Calculated properties

WMoO4 in Pnc2 / DFT (PBEsol) / D(E) averaged from about 0.4 eV below to about 0.4 eV above EF: 0.341 states/eV per atom
diruthenium phosphide in Pnma, orthorhombic, +1% biaxial strain parallel to (001) / AM05 / D(E) averaged from about 0.4 eV below to about 0.4 eV above EF: 0.930 states/eV per atom
iron(II) chloride in C2/m, monoclinic / DFT-LDA (remark: not the ground state; doubtful) / D(E) averaged from about 0.4 eV below to about 0.4 eV above EF: 1.087 states/eV per atom
IrTiO4 in P21/c, monoclinic, -1.5% [001] uniaxial strain, lateral dimensions fixed / DFT (PBE) / D(E) averaged from about 0.4 eV below to about 0.4 eV above EF: 0.381 states/eV per atom / energy difference ΔE with respect to the unstrained lattice: 2.611 meV per atom / longitudinal stress in uniaxial tension (+) or compression (−): -5.459 GPa
Pt3NiGe2Si2 in Pm, +2.4% uniaxial strain along [001], other dimensions held / DFT (PBEsol) / D(E) averaged from about 0.4 eV below to about 0.4 eV above EF: 0.309 states/eV per atom / energy difference ΔE with respect to the unstrained lattice: 5.987 meV per atom / longitudinal stress in uniaxial tension (+) or compression (−): 5.198 GPa
Pt4Na7Sb in R3m, on the lattice of Pt4Bi7Sb / revTPSS / D(E) averaged from about 0.4 eV below to about 0.4 eV above EF: 0.317 states/eV per atom
Sn2Si4C3Ge3 in P3m1, trigonal, uniaxial [1-100] strain of -0.8% / r2SCAN meta-GGA / D(E) averaged from about 0.4 eV below to about 0.4 eV above EF: 0.155 states/eV per atom
magnetite (ferrosoferric oxide) / r2SCAN meta-GGA / D(E) averaged from about 0.4 eV below to about 0.4 eV above EF: 0.427 states/eV per atom / spin polarisation in the vicinity of the Fermi level: -79.52 % / largest atomic spin magnetic moment: 3.786 μB; vs measured: ordered moment = 3.6 μB (single crystal, for Fe, 298 K, B (octahedral) site, possibly 1.2% Ti, room temperature uncertain)